Calculated properties

Compound  Symmetry  Theory  Result
Ga4Se3S  P63mc  r2SCAN+rVV10 and r2SCAN  max. longitudinal piezo coefficient e 0.01 C/m2; maximum longitudinal piezoelectric strain constant 0.3 pC/N; largest piezoelectric shear constant d 0.4 pC/N; hydrostatic d coefficient magnitude 0.2 pC/N; maximum g<sub>33</sub> over all directions 6.2 mV m/N; largest electromechanical coupling k_t² 0.0 %
LiFeP2O7  P21  r2SCAN+U and HSE06  max. longitudinal piezo coefficient e 0.31 C/m2; maximum longitudinal piezoelectric strain constant 2.9 pC/N; largest piezoelectric shear constant d 4.7 pC/N; hydrostatic d coefficient magnitude 3.8 pC/N; maximum g<sub>33</sub> over all directions 43.3 mV m/N; largest electromechanical coupling k_t² 1.3 %
ZnMnSn2O6  R3  r2SCAN+U and HSE06  max. longitudinal piezo coefficient e 0.57 C/m2; maximum longitudinal piezoelectric strain constant 3.1 pC/N; largest piezoelectric shear constant d 5.5 pC/N; hydrostatic d coefficient magnitude 3.1 pC/N; maximum g<sub>33</sub> over all directions 26.4 mV m/N; largest electromechanical coupling k_t² 1.1 %
tetragonal Cu<sub>2</sub>Ba<sub>2</sub>SeSF<sub>2</sub>  P4mm  r2SCAN  max. longitudinal piezo coefficient e 0.10 C/m2; maximum longitudinal piezoelectric strain constant 1.1 pC/N; largest piezoelectric shear constant d 2.3 pC/N; hydrostatic d coefficient magnitude 1.1 pC/N; maximum g<sub>33</sub> over all directions 9.4 mV m/N; largest electromechanical coupling k_t² 0.1 %
cubic V<sub>4</sub>SiTe<sub>4</sub>S<sub>4</sub>  F-43m  r2SCAN and PBEsol+U  max. longitudinal piezo coefficient e 0.03 C/m2; maximum longitudinal piezoelectric strain constant 0.4 pC/N; largest piezoelectric shear constant d 0.8 pC/N; hydrostatic d coefficient magnitude 0.0 pC/N; maximum g<sub>33</sub> over all directions 3.4 mV m/N; largest electromechanical coupling k_t² 0.0 %
monoclinic V<sub>2</sub>FeSe<sub>4</sub>  Cm  r2SCAN+U and HSE06  max. longitudinal piezo coefficient e 0.62 C/m2; maximum longitudinal piezoelectric strain constant 7.2 pC/N; largest piezoelectric shear constant d 12.6 pC/N; hydrostatic d coefficient magnitude 4.5 pC/N; maximum g<sub>33</sub> over all directions 41.0 mV m/N; largest electromechanical coupling k_t² 2.0 %
tetragonal Ba<sub>4</sub>As<sub>2</sub>S  I-42d  r2SCAN+rVV10 and r2SCAN  max. longitudinal piezo coefficient e 0.11 C/m2; maximum longitudinal piezoelectric strain constant 3.3 pC/N; largest piezoelectric shear constant d 15.7 pC/N; hydrostatic d coefficient magnitude 0.0 pC/N; maximum g<sub>33</sub> over all directions 16.4 mV m/N; largest electromechanical coupling k_t² 0.1 %
tetragonal WZn<sub>2</sub>MgN<sub>4</sub>  I-42m  r2SCAN  max. longitudinal piezo coefficient e 0.39 C/m2; maximum longitudinal piezoelectric strain constant 2.1 pC/N; largest piezoelectric shear constant d 5.6 pC/N; hydrostatic d coefficient magnitude 0.0 pC/N; maximum g<sub>33</sub> over all directions 21.1 mV m/N; largest electromechanical coupling k_t² 0.5 %
SrGeTeO6  P312  r2SCAN  max. longitudinal piezo coefficient e 0.07 C/m2; maximum longitudinal piezoelectric strain constant 0.8 pC/N; largest piezoelectric shear constant d 2.5 pC/N; hydrostatic d coefficient magnitude 0.0 pC/N; maximum g<sub>33</sub> over all directions 8.6 mV m/N; largest electromechanical coupling k_t² 0.0 %
CaVSi2O7  C2  r2SCAN+U and HSE06  max. longitudinal piezo coefficient e 1.09 C/m2; maximum longitudinal piezoelectric strain constant 6.5 pC/N; largest piezoelectric shear constant d 14.0 pC/N; hydrostatic d coefficient magnitude 2.1 pC/N; maximum g<sub>33</sub> over all directions 51.5 mV m/N; largest electromechanical coupling k_t² 4.1 %
hexagonal AgCaSb  P6<sub>3</sub>mc  r2SCAN+rVV10 and r2SCAN  max. longitudinal piezo coefficient e 0.73 C/m2; maximum longitudinal piezoelectric strain constant 11.4 pC/N; largest piezoelectric shear constant d 11.9 pC/N; hydrostatic d coefficient magnitude 5.0 pC/N; maximum g<sub>33</sub> over all directions 53.5 mV m/N; largest electromechanical coupling k_t² 3.1 %
monoclinic HgAg<sub>2</sub>GeSe<sub>2</sub>S<sub>2</sub>  C2  r2SCAN+rVV10 and r2SCAN  max. longitudinal piezo coefficient e 0.45 C/m2; maximum longitudinal piezoelectric strain constant 17.9 pC/N; largest piezoelectric shear constant d 35.2 pC/N; maximum g<sub>33</sub> over all directions 120 mV m/N; largest electromechanical coupling k_t² 2.6 %; highest thickness-shear piezoelectric coupling K² 14.6 %
orthorhombic tellurium tetrafluoride  P2<sub>1</sub>2<sub>1</sub>2<sub>1</sub>  r2SCAN+rVV10 and r2SCAN  max. longitudinal piezo coefficient e 0.19 C/m2; maximum longitudinal piezoelectric strain constant 8.0 pC/N; largest piezoelectric shear constant d 33.2 pC/N; hydrostatic d coefficient magnitude 0.0 pC/N; maximum g<sub>33</sub> over all directions 91.5 mV m/N; largest electromechanical coupling k_t² 0.9 %
orthorhombic Au<sub>2</sub>SrSiSe<sub>4</sub>  I222  r2SCAN+rVV10 and r2SCAN  max. longitudinal piezo coefficient e 0.60 C/m2; hydrostatic d coefficient magnitude 0.0 pC/N; maximum g<sub>33</sub> over all directions 204 mV m/N; largest electromechanical coupling k_t² 5.0 %; maximum effective transverse piezoelectric coefficient e<sub>31</sub>,f 1.08 C/m2
orthorhombic phospham  P2<sub>1</sub>2<sub>1</sub>2<sub>1</sub>  r2SCAN  max. longitudinal piezo coefficient e 0.17 C/m2; maximum longitudinal piezoelectric strain constant 1.0 pC/N; largest piezoelectric shear constant d 5.3 pC/N; hydrostatic d coefficient magnitude 0.0 pC/N; maximum g<sub>33</sub> over all directions 17.4 mV m/N; largest electromechanical coupling k_t² 0.4 %
half-Heusler RhHfSb  -  r2SCAN  max. longitudinal piezo coefficient e 0.27 C/m2; maximum longitudinal piezoelectric strain constant 1.8 pC/N; largest piezoelectric shear constant d 3.1 pC/N; hydrostatic d coefficient magnitude 0.0 pC/N; maximum g<sub>33</sub> over all directions 9.7 mV m/N; largest electromechanical coupling k_t² 0.2 %